Simulation summary

When Sn at the Bi position (Sn_Bi) in BaBi2O6 (#162) is calculated with HSE, the (0/-1) defect level above the top of the valence band is 1.18 eV and the (0/-1) defect level below the bottom of the conduction band is 1.64 eV.

When interstitial H in γ-Ca2SiO4 (Pnma) is calculated with DD-RSH-CAM, the (+1/-1) defect level above the top of the valence band is 5.44 eV and the (+1/-1) defect level below the bottom of the conduction band is 2.73 eV.

When an In vacancy defect (Vac_In) in rh-indium oxide is calculated with HSE (remark: further charges may be stable), the (+3/+2) defect level above the top of the valence band is 0.74 eV, the (+3/+2) defect level below the bottom of the conduction band is 1.99 eV, the (+2/+1) defect level above the top of the valence band is 1.30 eV, the (+2/+1) defect level below the bottom of the conduction band is 1.44 eV, the (+1/-1) defect level above the top of the valence band is 1.73 eV and the (+1/-1) defect level below the bottom of the conduction band is 1.01 eV.

We ran HSE on S at the O position (S_O) in magnesium selenate (#62) (crystallographic site 4c, frac. coords. [0.12, 0.25, 0.79]) and found that its (+2/0) defect level above the top of the valence band is 1.80 eV and its (+2/0) defect level below the bottom of the conduction band is 3.83 eV.

We ran HSE on a La vacancy defect adjacent to N at the O position (Vac_La–N_O) in hexagonal lanthanum oxide (remark: N_O–v_La(+4) may not be converged) and found that its (+4/+2) defect level above the top of the valence band is 1.63 eV and its (+4/+2) defect level below the bottom of the conduction band is 3.68 eV.

We ran r2SCAN with HSE06 band edges on N at the O position (N_O) in Al2Ge2O7 (#15) (Wyck. 8f, x/a = 0.1, y/b = 0.08, z/c = 0.1) and found that its (+3/+2) defect level above the top of the valence band is 0.89 eV, its (+3/+2) defect level below the bottom of the conduction band is 4.73 eV, its (+2/+1) defect level above the top of the valence band is 1.17 eV, its (+2/+1) defect level below the bottom of the conduction band is 4.46 eV, its (+1/0) defect level above the top of the valence band is 1.52 eV and its (+1/0) defect level below the bottom of the conduction band is 4.11 eV.

We ran r2SCAN+rVV10 with HSE06 band edges on a H interstitial (H_i) in ordered GeSe0.5S0.5 (#26) (remark: further charges may be stable) and found that its (+1/-1) defect level above the top of the valence band is 0.77 eV and its (+1/-1) defect level below the bottom of the conduction band is 0.79 eV.

When Cl on O's site in SrBi6O4(PO4)4 (P-1) (site 2i at 0.32 0.91 0.9) is calculated with r2SCAN with HSE06 band edges, the (+1/0) defect level above the top of the valence band is 3.79 eV and the (+1/0) defect level below the bottom of the conduction band is 1.14 eV.